1. CsCl-type MgAu: RPBE+D3 (remark: doubtful: it includes the strain energy of another functional's geometry) formation enthalpy -0.9 eV per atom
2. LaScO3 in R-3c: r²SCAN formation enthalpy -3.8 eV per atom
3. Sc₂SeTe₂ in P6̄m2: PBEsol (remark: doubtful: it includes the strain energy of another functional's geometry) formation enthalpy -1.2 eV per atom
4. Si3Ge2Sn in Cm: PBE formation enthalpy 0.1 eV per atom